Simulation summary

## Cs2F12GeK2Sn in C2
r2SCAN meta-GGA results
remark: doubtful
harmonic average of the effective mass of holes over crystal directions: 8.345 mₑ

## NiSeSi in Pca2_1
PET-OMat-S (machine-learned potential) results
lowest zone-center optical phonon frequency (negative if imaginary): 122.6 cm-1

## Hf2Zr3Sb3 in P63/mcm, Ti substituting for Hf, 1 in 8
HSE06 hybrid DFT results
energy of substitution: -0.25 eV

## FeSn2Zr6 in P-62m, Sn_i^{0} defect, supercell of 27 atoms
GGA-PBEsol results
electronic density of states near the Fermi level (within about 0.4 eV): 0.877 states/eV per atom

## CrGa3Ti4 in I4/mmm, vanadium on the Ti site, site fraction 1/16
GGA-PBEsol results
electronic density of states near the Fermi level (within about 0.4 eV): 0.712 states/eV per atom

## In3La5(101) in I4/mcm, film thickness 8.3 Å
HISS results
electronic density of states near the Fermi level (within about 0.2 eV): 0.785 states/eV per atom

## ScAu2Al in Fm-3m, (110) surface, 11.5 Å film
vdW-DF-cx results
remark: doubtful: it includes the strain energy of another functional's geometry
surface energy γ: 1.56 J/m2

## mercury sulfide in C2
r²SCANh results
theoretical VBM–CBM gap: 2.03 eV
observed: HgS (cinnabar (alpha), P3121): band gap = 2.1 eV (direct)

## Ni2CuAl2 in P3m1
EAM (force field) results
lowest zone-center optical phonon frequency (negative if imaginary): 49.93 cm-1

## Cu5Pt3 in R-3m, V_Pt^{0} defect, supercell of 32 atoms
r²SCAN+D3(BJ) results
electronic density of states near the Fermi level (within about 0.4 eV): 0.491 states/eV per atom

## ordered InSe0.5S0.5 in P6_3mc, ultrathin sheet, 1L
r²SCAN+D3(BJ)-ATM+SOC results
harmonic average of the effective mass of holes over crystal directions: 4.677 mₑ

## NiPtSi in P4/nmm, Ge_Si defect, site fraction 1/8
HSE06 hybrid DFT results
electronic density of states near the Fermi level (within about 0.4 eV): 0.102 states/eV per atom

## CuInNi2(100) in I-4m2, film thickness 9.3 Å
GGA-PBEsol results
electron work function: 4.58 eV

## TaMo3S6Se2 in P-6m2, P substituting for S (site 3 of 3), 1 in 18
r²SCAN+D3(BJ) results
energy of substitution: 1.80 eV

## ordered Ba0.5Ca0.5Te2(100) in P4/nbm, film thickness 13.8 Å
HSE06 hybrid DFT results
E_vac − E_VBM: 4.89 eV

## silicon in P2_1/m, V_Si^{0} defect (site 3 of 9), 36-atom cell, μi = μi(pure element)
GGA-PBEsol results
remark: doubtful: the cell, or its vacuum, may be too small for this result
formation energy E_f: 2.78 eV

## Ni2Si4Ti3 in C2/m, Co_Ni defect, site fraction 1/8
r2SCAN meta-GGA results
cell parameter a: 9.392 angstrom
lattice constant b: 3.810 angstrom
cell parameter along the c axis: 7.289 angstrom
mean dopant–neighbour distance over the 4 closest atoms: 2.225 angstrom
per-atom volume change ΔV/V0: 0.164 %

## S2Se6TaW3 in Pm, Sb_Se defect (site 5 of 6), site fraction 1/12
optB88-vdW results
remark: doubtful: it includes the strain energy of another functional's geometry
energy of substitution: 2.10 eV

## Mo4S3Se2Te3 in Pm, O_i^{0} defect, 24-atom cell, μi = μi(pure element)
DFT-LDA results
remark: doubtful: it includes the strain energy of another functional's geometry
formation energy E_f: -0.02 eV

## Al3CuRu(110) in I4mm, film thickness 4.4 Å
GGA-PBEsol results
remark: doubtful
electronic density of states near the Fermi level (within about 0.2 eV): 0.500 states/eV per atom

## Au2InNi in P4/mmm, Pt_Au defect, site fraction 1/16
DFT-LDA results
electronic density of states near the Fermi level (within about 0.4 eV): 0.467 states/eV per atom

## Ba8Pt3Pd2 in C2/m, (110) surface, 7.6 Å film
HISS results
electronic density of states near the Fermi level (within about 0.2 eV): 0.539 states/eV per atom

## Ba3Ga2Si4 in C2/m, Sn_Ga defect, site fraction 1/6
r²SCAN+rVV10 results
electronic density of states near the Fermi level (within about 0.4 eV): 0.400 states/eV per atom

## Cu4PdPt5(110) in P4/mmm, film thickness 7.7 Å
GGA-PBEsol results
electron work function: 5.37 eV